First-principles data

* Ga4Se3S (Cm): r²SCAN+D3(BJ) hole eff. mass (directional harmonic avg.) 0.360 mₑ
* Ti2Ta2SSe7 (P3m1), same cell size and shape as Hf2Ta2SSe7: OFR2 average DOS within approximately ±0.4 eV of the Fermi level 0.493 states/eV per atom
* In3Al2N2As3 (R3m): r2SCAN meta-GGA E_form -0.30 eV atom⁻¹
* Nb2RhCu3Al2 (P3m1): HSE06 hybrid DFT atomic volume 14.6 Å3/atom
* CaY2Au2AgIn3 (Cm): DFT-LDA (remark: doubtful: it includes the strain energy of another functional's geometry) energy relative to the ordered Amm2 structure -3.521 meV per atom
* CsCl-type LaIn (Pm-3m): r²SCAN+SOC E_form -0.65 eV atom⁻¹
* BaCaMn4Sb4 (Pm): r2SCAN meta-GGA (remark: doubtful: it relaxed to a cell whose proportions differ from the given one's by over 8%) atomic volume 26.3 Å3/atom
* Be2Zn5S7 (R3m), (0001) plane strained biaxially by +3%: r²SCAN+rVV10 atomic volume 18.7 Å3/atom
* YPdAu4 (F-43m): r2SCAN meta-GGA atomic volume 19.1 Å3/atom
* ZnGeS3 (R-3): MACE-MPA-0 (machine-learned potential) atomic volume 21.3 Å3/atom
* Au2CuGa (P4/mmm): DFT (PBEsol) atomic volume 15.2 Å3/atom
* ZrTiCo2 (P4/mmm), P4/mmm ordering, 33% unlike pairs: DFT (PBEsol) calculated electronic band gap 0.00 eV
* W2Pd2AgAu (Imma): EAM (force field) lowest zone-centre optic mode frequency (negative when imaginary) 49.00 cm-1
* BiSb3S3Te3 (Pm): r²SCAN0 calculated smallest direct gap 1.214 eV
* Ge5C7 (Cm), (001) plane strained biaxially by -2.4%: r2SCAN meta-GGA a-axis lattice constant 10.19 angstrom, unit-cell edge length b 2.929 angstrom, lattice parameter c 9.426 angstrom, mass per unit volume 5.704 g/cm³, average nearest-neighbour interatomic distance 1.761 angstrom, shortest center-to-vertex distance in the C coordination polyhedron 1.570 angstrom
* Ge3Cl8 (F-43c), under 4 GPa: HSE06+D3(BJ) calculated electronic band gap 5.03 eV
* Co3PtCu4 (P2/m): DFT (PBEsol) E_form 0.09 eV atom⁻¹
* V4C2SnPb (P-6m2): DFT (PBEsol) (remark: without LO-TO splitting) highest Γ-point phonon frequency 700 cm-1
* Bi3In3ZrTe8 (R-3m): HSE06 hybrid DFT calculated smallest direct gap 0.611 eV
* monoclinic ZrO2 (P21/c), -4.5% uniaxial strain along [001]: r2SCAN meta-GGA E_strained − E_unstrained 12.54 meV per atom, stress along the uniaxial loading direction (positive for tension) -7.133 GPa
* HgGeSe (Pmn21): DFT (PBEsol) maximum first-shell bond length around germanium 2.977 angstrom
* NaLiZnS2 (Cm), same cell size and shape as NaLiMnS2: r2SCAN meta-GGA average nearest-neighbour interatomic distance 2.461 angstrom, Zn-site bond length averaged over the 4 nearest neighbours 2.419 angstrom
* P13C2 (R-3m): HSE06 hybrid DFT E_form 0.88 eV atom⁻¹
* Heusler NbCo2Al (Fm-3m): HSE06 hybrid DFT atomic volume 13.2 Å3/atom